DFT results

| Formula | Case | Method | Remark | Result |
|---|---|---|---|---|
| thermal ALD of Ru on Ru(0001) from Ru(C2H5)Cp(CO)2, then O3 | doses: 10 Pa for 2 s then 100 Pa for 10 s, with 5 s purges | a mean-field microkinetic model on r2SCAN+rVV10//rev-vdW-DF2 (worse than guessing on published processes) | this model missed its lab check; the model has no sink for the precursor's carbon, so any that stays limits growth; no sign that the precursor is stable | ALD window upper limit (scan range 50–400 °C) 400 °C |
| α-cristobalite SiO2(101) with 4.9 single silanols per nm² | band of the skeletal bend at C bonded to three C and N (mixed with the skeletal bend at Mo bonded to three N and O; rock of CH3 bonded to C; the 3rd highest in wavenumber of 3 such; 4 modes per cell) at the reacting site after the step O-H* + Mo(NtBu)2(NMe2)2 → O-Mo(NtBu)2(NMe2)* + HNMe2, 1.6 nm² cell | r2SCAN+rVV10 | such values missed their lab check in r2SCAN+rVV10; the product may have lower forms; less sure, as it couples to atoms that were held | harmonic wavenumber of the lowest mode in the band 359 cm^-1; position of the band's highest-lying mode in the harmonic approximation 382 cm^-1; harmonic vibrational frequency for an electric field normal to the surface 378 cm^-1; harmonic vibrational frequency (E ∥ surface) 373 cm^-1 |
| fluorinated α-Al2O3(0001), θ(F) = 15.3 nm⁻² | ligand transfer F* + SiCl3(CH3) → Cl* + SiFCl2(CH3), which hands Cl to a top Al atom (originally bonded to 3 O and 3 F), lateral cell area of 1.37 nm² | rev-vdW-DF2//r2SCAN+rVV10 | not checked against measurements | adsorption energy of the reactant in the initial state, negative when bound -0.29 eV; reaction energy ΔE = E(separated products) − E(separated reactants), lowest-energy surface structure found 0.64 eV |
| low-density a-InGaZnO4 (ρ = 5.24 g/cm³) | O atom (bonded to 2 In and 1 Ga; 3.93 Å from the defect) at interstitial H (charge +1; as a hydroxyl; nearest metals In at 2.6 Å, In at 2.7 Å, In at 2.7 Å, Zn at 2.7 Å and Zn at 3.6 Å) | DFT-r2SCAN | such values missed their lab check; a learned potential made the glass | NQCC C_Q for ¹⁷O 4.34 MHz; η (EFG) 0.83 |
| hydroxylated monoclinic ZrO2(-111), with 4.5 bridging OH per nm² | surface Zr atom (bonded to 6 O, and to N of the adsorbate; 1.5 Å below the adsorbate-free surface's top heavy atom) beside the adsorbed product of the step O-Zr(C5H5)(NMe2)2* + H2O → O-Zr(C5H5)(NMe2)(OH)* + HNMe2 (earlier: ZrCp(NMe2)3 binds at O-H and loses NMe2 as HNMe2), coverage 0.75 per nm² | HSE06 ΔSCF on r2SCAN+rVV10 geometries | its lab check passed, but had no case like this; its calibration, in a metal, may not carry over; the product may have lower forms; less sure for a transition metal in a compound | Zr 3d5/2 XPS peak position on a binding-energy scale zeroed at the adsorbate-free surface's vacuum level and calibrated with one measured line 186.08 eV |
| clean Si(001)-(2×1) apart from the reaction site | reaction SiH2Cl* → SiH2* + Cl* (decomposition of an adsorbed fragment; the group's Cl moves to a surface Si atom that is two bonds from its site, and its Si atom bonds to a surface Si atom that is bonded to its site) at neighbouring atoms of two dimers in one row (Si-SiH2Cl and Si-Cl), 2.36 nm² slab cell | RPBE//r2SCAN+rVV10 | not checked against measurements; its electronic state is in doubt | net energy change on reaction, ΔE -0.56 eV |
| non-crystalline HfO2 with 6.7 surface OH groups per square nanometer | (cyclopentadienyl)trimethoxohafnium adsorbed, lateral cell area: 1.19 nm² | r2SCAN+rVV10 | not checked against measurements; one patch of a glass that a learned potential made | molecular adsorption energy, E(surface + molecule) − E(surface) − E(molecule) -2.90 eV |
| (110) 180° domain wall in tetragonal PbTiO3 | -2% biaxial strain, ⊥ P_s | r2SCAN+rVV10 | - | d_mean(Pb) inside a domain 2.622 Å; d_mean(Ti) inside a domain 1.914 Å; average lead bond length at the domain wall 2.662 Å; average titanium bond length at the domain wall 1.911 Å; Pb mean bond length (moving domain wall, transition state) 2.731 Å; Ti mean bond length (moving domain wall, transition state) 1.950 Å |
| an O vacancy with added S near the interface of amorphous SiO2 on amorphous InGaZnO4 | 1.3 Å into the amorphous InGaZnO4 from interface 1 | DFT-HSE06 | one site in one model; a lower structure may be missing; includes a wider rearrangement of the stack; not checked against measurements | binding energy with respect to atomic S (positive = exothermic binding), q = +2 → +2 2.16 eV; energy required to remove the S atom to a free atom, with the Fermi level at the VBM of amorphous InGaZnO4 5.51 eV; E_b(S) at E_F = midgap of a-InGaZnO4 (vs. free S atom, E_b > 0 means bound) 2.89 eV |
| amorphous In-Ga-Zn-O (In:Ga:Zn = 2:1:2) | Ga atom (neighbours O at 1.85, 1.91, 1.94 and 1.96 Å; H at 1.69 Å; nearest metal Ga at 2.85 Å; 1.69 Å from the defect) at interstitial H (charge -1; as H on metal; nearest metals Ga at 1.7 Å, In at 1.9 Å, In at 3.0 Å, Ga at 3.0 Å and In at 3.2 Å) | LAK on r2SCAN geometries | such values missed their lab check; a learned potential made the glass; usually not the lowest form at this charge | ⁷¹Ga quadrupolar coupling constant C_Q 9.7 MHz; η (EFG) 0.10 |
| cyclo[CH(SiH2)CHCHCHCH](a) → Cp(a) + SiH2(a) step on a CoSi2(111) slab with Si termination | - | optB88-vdW//rev-vdW-DF2 | not checked against measurements | surface reaction energy ΔE, each adsorbate in its own cell -0.15 eV |
| cubic dysprosium sesquioxide | point defect Cl(O) | DFT-HSE06 | - | distance between Cl and its nearest neighbor Dy in the +1 charge state 2.52 Å; Δr(Cl) from the lattice site, q = +1 0.35 Å; distance between Cl and its nearest neighbor Dy in the 0 charge state 2.53 Å; Δr(Cl) from the lattice site, q = 0 0.37 Å; distance between Cl and its nearest neighbor Dy in the -1 charge state 2.52 Å; Δr(Cl) from the lattice site, q = -1 0.36 Å |